When YIn3N4 [Pm-3m] is calculated with WC, the electronic density of states near the Fermi level (within about 0.4 eV) is 0.235 states/eV per atom.

We ran DFT-PBE on Bi replacing Zr (site 1 of 2) in ordered Hf0.25Zr0.75N [Pmmm] (x_Bi = 16.7%) and found that its electronic density of states near the Fermi level (within about 0.4 eV) is 0.324 states/eV per atom.

We ran DFT-r2SCAN on Ta2TiVSe8 [C2/m] and found that its electronic density of states near the Fermi level (within about 0.4 eV) is 0.402 states/eV per atom, its DOS spin polarization near EF is 52.37 % and its maximum spin magnetic moment on a single atom is 1.924 Bohr magnetons.

When a neutral Li monovacancy (next to 4 Au and 4 Li) in Li2AuGe [F-43m] (32-atom host supercell) is calculated with DFT-PBE, the electronic density of states near the Fermi level (within about 0.4 eV) is 0.275 states/eV per atom.

When Sn4CuAu3 [P-3m1] is calculated with DFT-PBE, the electronic density of states near the Fermi level (within about 0.4 eV) is 0.373 states/eV per atom.

When a neutral vanadium monovacancy in TiVO4 [Cmmm] (24-atom host supercell) is calculated with DFT-PBEsol, the electronic density of states near the Fermi level (within about 0.4 eV) is 0.213 states/eV per atom, the total magnetic moment per cell is 0.001 Bohr magnetons and the maximum spin magnetic moment on a single atom is 0.000 Bohr magnetons.

When RuCuAl12 [Amm2] is calculated with r2SCAN+D3(BJ)-ATM, the electronic density of states near the Fermi level (within about 0.4 eV) is 0.388 states/eV per atom.

When CoNiO2 [R-3m] is calculated with DFT-r2SCAN (remark: not the ground state), the electronic density of states near the Fermi level (within about 0.4 eV) is 0.075 states/eV per atom, the DOS spin polarization near EF is -60.44 % and the maximum spin magnetic moment on a single atom is 2.695 Bohr magnetons.

When Nb replacing Zr in cubic Laves phase ZrCo2 (x_Nb = 25%) is calculated with DFT-r2SCAN, the electronic density of states near the Fermi level (within about 0.4 eV) is 1.238 states/eV per atom.

We ran DFT-PBEsol on alpha-tantalum hemicarbide and found that its electronic density of states near the Fermi level (within about 0.4 eV) is 0.302 states/eV per atom.

When ordered Zr0.25Ti0.75Si2 [Amm2] is calculated with DFT-PBEsol, the electronic density of states near the Fermi level (within about 0.4 eV) is 0.287 states/eV per atom.

We ran DFT-PBE on ordered Zr0.5Hf0.5N [P-6m2] and found that its electronic density of states near the Fermi level (within about 0.4 eV) is 0.262 states/eV per atom.

When Na replacing Hf in HfTaNbC3 [P3m1] (substituted fraction x = 1/4) is calculated with DFT-PBE, the electronic density of states near the Fermi level (within about 0.4 eV) is 0.267 states/eV per atom.

When a neutral Ba monovacancy in MgCu2-type BaPd2 (24-atom host supercell) is calculated with DFT-PBEsol, the electronic density of states near the Fermi level (within about 0.4 eV) is 0.332 states/eV per atom.

When Cl substituting for O (site 3 of 3) in TiRu3O8 [Cmmm] (1 in 16) is calculated with DFT-PBEsol, the electronic density of states near the Fermi level (within about 0.4 eV) is 0.600 states/eV per atom.

When a neutral N vacancy in TiNbCN [P4/mmm] (32-atom cell) is calculated with DFT-PBE, the electronic density of states near the Fermi level (within about 0.4 eV) is 0.400 states/eV per atom.